[PBE+D3(BJ)] BiSbS3 (space group Cm), nanosheet, 2 ML: average nearest-neighbor distance ⟨dNN⟩ = 2.570 Å, thickness t measured between outermost atomic centres = 15.49 Å, average spacing between adjacent layers = 8.890 Å
[PBE] SnSiGeC (space group Imm2): calculated band gap Eg = 0.00 eV
[revTPSS] CaNiH3 (space group R-3m): density of electronic states g(E) within roughly 0.4 eV on either side of the Fermi level = 0.173 states/eV per atom
[PBEsol] In2Cu (space group Fm-3m), neutral V_In, 24 atoms per supercell: density of electronic states g(E) within roughly 0.4 eV on either side of the Fermi level = 0.370 states/eV per atom
[r²SCAN] Cd2SnS2Se (space group I4mm), Al_Sn, site fraction 1/5 (remark: doubtful: this method may have relaxed the cell to another structure than the given one): substitutional energy = -1.56 eV
[WC] CoNi2Si6 (space group P-3m1), (11-20) face, 3.8 Å thick: density of electronic states g(E) within roughly 0.2 eV on either side of the Fermi level = 0.433 states/eV per atom
[LDA] dicobalt carbide (Co2C) (space group Pnnm), (001) face, 7.1 Å thick: density of electronic states g(E) within roughly 0.2 eV on either side of the Fermi level = 1.450 states/eV per atom
[HSE06@PBE] α-gallium(III) oxide, (0001) face, 4.5 Å thick: calculated direct gap Eg,dir = 4.039 eV; vs measured: bulk Ga2O3 (α (corundum), R-3c): smallest direct gap = 5.3 eV
[PBE] In3Ga2P2As3 (space group R3m): a-axis lattice constant = 4.186 Å, c lattice constant = 51.44 Å, density = 4.918 g cm⁻³, average nearest-neighbor distance ⟨dNN⟩ = 2.518 Å, minimum atomic pair distance r_min = 2.387 Å
[PBE+D3(BJ)] MoVS2Se2 (space group P3m1), neutral H_i, 24 atoms per supercell: density of electronic states g(E) within roughly 0.4 eV on either side of the Fermi level = 0.235 states/eV per atom, spin polarisation near the Fermi level = -15.30 %, total spin moment ms of the cell = 2.329 Bohr magnetons, highest spin moment of any atom = 0.657 Bohr magnetons
[PBEsol] SrCaTi2O6 (space group I-42m), (100) surface, 10.8 Å film: IP = 6.33 eV
[MS2] gallium(II) sulfide (GaS) (space group P6_3mc), nanosheet, 3 ML: electron affinity (EA) = 3.83 eV
[PBEsol] aluminum diboride (AlB2) (space group P6/mmm), (11-20) face, 10.5 Å thick: average nearest-neighbor distance ⟨dNN⟩ = 1.914 Å, vertical distance between the film's topmost and bottommost nuclei = 9.433 Å, minimum atomic pair distance r_min = 1.653 Å
[PBEsol] Sc3InGa2N6 (space group Cm): average nearest-neighbor distance around Ga (CN = 6) = 2.172 Å
[LDA] magnesium aluminum hydride (MgAl2H8) (space group P-3m1), nanosheet, 3 ML: energy of cleavage = 0.45 J m-2
[PBEsol] Mn2CoNi (space group P4/mmm), (110) surface, 6.1 Å film: density of electronic states g(E) within roughly 0.2 eV on either side of the Fermi level = 1.163 states/eV per atom, spin polarisation near the Fermi level = 26.80 %, highest spin moment of any atom = 3.449 Bohr magnetons
[PBEsol] InAlPAs (space group Pmm2): calculated maximum gap around the Fermi energy = 0.734 eV, calculated highest occupied to lowest unoccupied eigenvalue gap = 0.734 eV
[r²SCAN+D3(BJ)] HfTiTe4, neutral Ti vacancy in a sheet, 36-atom cell, from the pure elements (remark: doubtful: it includes the strain energy of another functional's geometry): defect formation energy = 4.15 eV
[PBE] NaNCO (space group R3m), (11-20) surface, 6.9 Å film (remark: doubtful: it includes the strain energy of another functional's geometry): E_surf = 0.27 J m-2
[r²SCAN] GeSi2N4 (space group Imma): calculated maximum gap around the Fermi energy = 2.455 eV, calculated highest occupied to lowest unoccupied eigenvalue gap = 2.455 eV
[r²SCAN] ordered GaP0.2As0.8 (space group Cm), neutral Ga_As (site 1 of 2), 30 atoms per supercell: average outward breathing displacement of the defect's nearest neighbours = -0.019 Å, maximum host-atom displacement = 0.063 Å
[SevenNet-0 (machine-learned potential)] cobalt aluminide (CoAl) (space group R-3m), (10-10) face, 5.5 Å thick: E_surf = 1.93 J m-2
[PET-OMat-S (machine-learned potential)] CoMn (space group R-3m): mean atomic volume = 10.4 Å³/atom
[r²SCAN] PtPdGeSi (space group P2_1/m), (010) face, 7.2 Å thick: density of electronic states g(E) within roughly 0.2 eV on either side of the Fermi level = 0.403 states/eV per atom